rhombohedral MgB2GeO6 (space group R-3); PET-OMat-S (machine-learned potential); bulk modulus 148 GPa
KFe2IO6 (space group R3); GGA-PBEsol; highest spin magnetic moment among all atomic sites 3.505 μB
tetra-auricupride (AuCu), under uniaxial strain of +1% in the [110] direction; EAM (force field); lowest q = 0 optical phonon frequency ν_opt (minus sign if imaginary) 139.4 1/cm
rhombohedral ordered CdSe0.5Te0.5 (space group R3m); Stillinger-Weber (force field); lowest q = 0 optical phonon frequency ν_opt (minus sign if imaginary) 40.80 1/cm
Ti2CuGe (space group P4/mmm); r2SCAN+rVV10+SOC; atomic volume 14.5 Å^3/atom
Mo3Rh5 (space group Amm2); rev-vdW-DF2; E_f -0.22 eV/atom
orthorhombic Hf2ZrTi3Nb3Ga3 (space group Cmm2); LAK; computed band gap Eg 0.00 eV
tetragonal Y3PdCd2 intermetallic (space group P4/mmm); HSE06; atomic volume 24.7 Å^3/atom
rhombohedral scandium zirconium nitride (ScZrN2) (space group R-3m); vdW-DF-cx; mean density of states in a window of roughly ±0.2 eV centred on EF 0.248 states/eV per atom; Fermi-surface average of vF 7.946 10⁵ m/s
Ba3Ca (space group Pmm2); LDA; E_f 0.02 eV/atom
orthorhombic YAgSSe (space group Cmm2), under uniaxial strain of +1.5% in the [010] direction; GGA-PBEsol; strain energy 1.352 meV/atom; uniaxial stress σ (positive in tension) 1.297 GPa
cubic hafnium antimonide (Hf3Sb) (space group Pm-3n); r2SCAN+D3(BJ); mean density of states in a window of roughly ±0.2 eV centred on EF 1.093 states/eV per atom
orthorhombic vanadium molybdenum oxide (V2MoO8) (space group Cmm2), ε_biax = -2% in the (001) plane; LDA (remark: doubtful: it relaxed to a cell whose proportions differ from the given one's by over 8%); strain energy 12.63 meV/atom; mean in-plane normal stress in the tension-positive convention -8.017 GPa
tetragonal TaRu3 intermetallic (space group I4/mmm), at the lattice parameters of WRu3; r²SCAN; average nearest-neighbour interatomic distance 2.707 Å; average nearest-neighbor distance at the 12-coordinate Ta site 2.712 Å
trigonal BiSbSSe2 (space group P3m1); optPBE-vdW; lowest q = 0 optical phonon frequency ν_opt (minus sign if imaginary) 41.50 1/cm
rhombohedral Pd2CuSn4 intermetallic (space group R-3m), ε_biax = +1.6% in the (10-10) plane; HSE12; mean density of states in a window of roughly ±0.2 eV centred on EF 0.275 states/eV per atom; strain energy 4.110 meV/atom; mean in-plane normal stress in the tension-positive convention 1.980 GPa